Pt3ZrTeSe7 [P3m1], -3% uniaxial strain along [11-20] / rev-vdW-DF2 / volume per atom: 22.4 A^3/atom
tetragonal TiNb₄C₄ [I4/m], -2% uniaxial deformation along [110] / DFT-PBEsol / volume per atom: 11.8 A^3/atom
GaAl4N5 [I4/m], -1.5% uniaxial strain along [100] / DFT-PBEsol / volume per atom: 8.5 A^3/atom
Ti2Pt3 [Cmcm] / DFT-PBEsol / volume per atom: 15.3 A^3/atom
HfSc2Cu [P4/mmm] / DFT-PBEsol / volume per atom: 19.3 A^3/atom
trigonal ordered BaI₁.₅Br₀.₅ [P3̄m1] / PET-MAD-S 1.6 (machine-learned potential) / volume per atom: 40.0 A^3/atom
SnC [P21/m], at 2.5 GPa / DFT-r2SCAN / volume per atom: 15.9 A^3/atom
orthorhombic MgRuIn [Amm2] / DFT-HSE06 / volume per atom: 16.9 A^3/atom